Crystal & Space group & System & Functional & Remark & Result & measured \\
\hline
Cd2Pb2S3Se & P3m1 & - & MACE-MPA-0 (machine-learned potential) & without LO-TO splitting & highest Γ-point phonon frequency 272 1/cm & - \\
CuBSe$_2$ & No. 156 & - & HSE06 & - & computed electronic band gap 0.0 eV & - \\
ZrCe$_3$O$_8$ & No. 123 & - & PBE & - & computed electronic band gap 1.9 eV & - \\
ZrPCl & No. 156 & ε$_{biax}$ = -0.8% in the (0001) plane & GW (G₀W₀@PBE) & - & computed min. direct gap 2.436 eV & - \\
Bi$_2$Mg$_2$O$_7$ & No. 12 & - & LAK & - & m$_e$* 0.23 m_e & - \\
Hf$_2$ScKO$_6$ & No. 123 & - & PBE & - & formation enthalpy -3.0 eV atom⁻¹ & - \\
PbSi3C2Ge2 & P3m1 & - & r²SCAN & - & density of electronic states g(E) within roughly 0.2 eV on either side of the Fermi level 0.167 states/eV per atom & - \\
Hg$_2$CdMg$_2$Te$_5$ & No. 119 & - & LDA & - & softest optical mode frequency at q = 0 (negative if unstable) 21.92 1/cm & - \\
ZnSnS$_2$ & No. 187 & at a pressure of 1 GPa & HSE06@PBE & - & computed electronic band gap 0.9 eV & - \\
SnAuAg$_2$ & No. 59 & - & PET-OMat-S (machine-learned potential) & - & softest optical mode frequency at q = 0 (negative if unstable) 28.48 1/cm & - \\
AlGaO$_3$ & No. 155 & ε$_{biax}$ = +1.5% in the (0001) plane & PET-OMAD-S (machine-learned potential) & - & V/N 9 Å3/atom & - \\
Zn$_3$CdSe$_2$Te$_2$ & No. 6 & at a pressure of 0.5 GPa & r2SCAN+D4 & - & computed electronic band gap 1.2 eV & - \\
Ti3W3Al2C4 & P3m1 & - & PET-OMAD-S (machine-learned potential) & - & bulk modulus 203 GPa & - \\
In3Ga3As5Sb & Cm & +1.5% uniaxial strain along [010] & PBE & - & longest Sb–neighbour distance in the first coordination sphere 2.812 angstrom; average strain perpendicular to the loading direction -0.376 % & - \\
Sr3ZrHf2O9 & P4/mmm & -1.5% biaxial strain in the (110) plane & r²SCAN & - & computed min. direct gap 4.308 eV & - \\
Ge2SiC & P3m1 & - & GFN1-xTB (tight binding) & - & V/N 19 Å3/atom & - \\
NbBiBa$_2$O$_6$ & No. 123 & at a pressure of 7.5 GPa & PBEsol & - & V/N 15 Å3/atom & - \\
Zr3Si3N8 & R3 & -1.2% biaxial strain in the (0001) plane & vdW-DF-C09 & - & computed electronic band gap 2.4 eV & - \\
Sn$_2$Ni$_3$Ag$_2$ & No. 12 & ε$_{biax}$ = -3.6% in the (001) plane & PBEsol & - & longest Ni–neighbour distance in the first coordination sphere 2.853 angstrom; lattice strain perpendicular to the (001) planes 5.200 % & - \\
AuAg3 & Cmmm & +3% uniaxial strain along [001], other dimensions held & LDA & doubtful & mean carrier speed at the Fermi energy 10.95 10⁵ m/s & - \\
Sc3AlO6 & Cm & - & PBE & - & crystallographic density D$_x$ 3.704 g/cm3; mean distance to the closest neighbouring atom 1.979 angstrom; unit-cell edge length a 11.43 angstrom; b 3.108 angstrom; c lattice constant 6.761 angstrom; cell angle beta (conventional cell) 105.8 degrees & - \\
PbHgSTe & No. 123 & at a pressure of 1.5 GPa & PBEsol & - & density of electronic states g(E) within roughly 0.2 eV on either side of the Fermi level 0.341 states/eV per atom & - \\
orthorhombic perovskite barium metatitanate & - & ε$_{biax}$ = +2.4% in the (100) plane & HSE06 & - & computed electronic band gap 4.1 eV & unstrained BaTiO3 (tetragonal, P4mm): band gap 3.3 eV \\
KThCuS3 & Cmcm & - & r2SCAN+D4+SOC & - & m$_e$* 1.02 m_e & - \\
ZrHfSeS$_3$O$_2$ & - & 2D form, biaxial strain ε$_∥$ = -1% & LDA & - & hole eff. mass (directional harmonic avg.) 0.315 m_e; energy relative to the unstrained structure 2.030 meV per atom; mean in-plane 2D stress (positive = tensile) -1.432 N/m & - \\
TaScB$_2$ & No. 31 & -0.75% uniaxial deformation along [010] & LDA & - & density of electronic states g(E) within roughly 0.2 eV on either side of the Fermi level 0.524 states/eV per atom & - \\
cubic perovskite RbZnF3 & Pm-3m & - & GW (G₀W₀@LDA) & - & computed min. direct gap 8.814 eV & - \\
ZrTa2C3 & C2/m & - & LDA & - & density of electronic states g(E) within roughly 0.4 eV on either side of the Fermi level 0.292 states/eV per atom & - \\
ordered Ta$_{0.25}$Nb$_{0.75}$P & No. 6 & - & PBE & without LO-TO splitting & highest Γ-point phonon frequency 424 1/cm & - \\
AlB$_2$N$_3$ & No. 63 & - & LDA & - & computed min. direct gap 3.206 eV & - \\
silicon(IV) oxide (SiO$_2$) & No. 46 & ε$_{biax}$ = +1.5% in the (001) plane & PBE+D3 & - & computed electronic band gap 5.6 eV & unstrained SiO2 (hexagonal, P3121): band gap 8.9 eV (direct) \\
In6TeS5 & - & sheet, +1.5% uniaxial strain along a shortest lattice vector, other dimensions held & r2SCAN+rVV10 & doubtful & conduction band minimum below the vacuum level 4.3 eV & - \\